Computed values

gas-phase dissociative electron attachment e⁻ + SiCl2(OiPr) → SiCl(OiPr) + Cl⁻
functional: B2GP-PLYP-D3(BJ)//ωB97X-D3(BJ)
remark: not checked against measurements
thermochemical onset at 0 K: -0.82 eV

gas-phase dissociative ionization e⁻ + InMe(SH) → In(SH)⁺ + CH3 + 2 e⁻
functional: CCSD(T)//ωB97X-D3(BJ)
remark: not checked against measurements
thermochemical onset at 0 K: 9.34 eV

gas-phase electron-impact dissociative ionization e + VOCl2 → VCl2⁺ + O + 2e
functional: r2SCAN-D4//ωB97X-D3(BJ)
remark: not checked against measurements
thermochemical onset at 0 K: 15.10 eV

gas-phase dissociative ionization e⁻ + SnCl3(NEt2) → SnCl3⁺ + NEt2 + 2 e⁻
functional: B2GP-PLYP-D3(BJ)//ωB97X-D3(BJ)
remark: not checked against measurements
thermochemical onset at 0 K: 11.28 eV